Computed values

compound & case & theory & unpaired-spin count for q = +1 & unpaired-spin count for q = 0 & unpaired-spin count for q = -1 \\
\hline
kyanite (Al₂SiO₅) & silicon-on-aluminum antisite, site 2i at 0.04 0.32 0.3 & r²SCAN with HSE06 band edges & 0.00 & 1 & 0.00 \\